First-principles data

| Crystal | Symmetry | Method | Remark | net magnetic moment μ [Bohr magnetons per atom] |
|---|---|---|---|---|
| PbFeO2F | Imma | DFT-r2SCAN | - | 0.00 |
| Pb3Bi2Si3O12 | P21 | DFT-r2SCAN | - | 0.00 |
| CdInGaTe4 | I-4 | r2SCAN+rVV10 | - | 0.00 |
| Sr3AgAu2Sb3 | P63/mmc | DFT-r2SCAN | - | 0.00 |
| LiFeSnO4 | Cmc21 | r2SCAN+U | - | 0.00 |
| Cs4SnTe3 | R3m | r2SCAN+rVV10 | - | 0.00 |
| CaCdSiS4 | I-4 | DFT-r2SCAN | - | 0.00 |
| FrPbI3 | Cmcm | r2SCAN+rVV10 | - | 0.00 |
| CuAl2AsSe2 | I-4m2 | DFT-r2SCAN | - | 0.00 |
| Zr3Cu8P7 | R-3m | DFT-r2SCAN | - | 0.00 |
| monoclinic Ag2S | - | DFT-PBEsol | - | 0.00 |
| YZrSb | I4/mmm | r2SCAN+rVV10 | the magnetic order is undecided | 0.11 |
| ZrIBr | P21/m | r2SCAN+rVV10 | - | 0.00 |
| PaV2O6 | P-31m | DFT-r2SCAN | the magnetic order is undecided | 0.33 |
| SrMnRhO6 | P312 | r2SCAN+U | - | 0.00 |
| RbKCr2Se2 | P4mm | DFT-r2SCAN | - | 0.00 |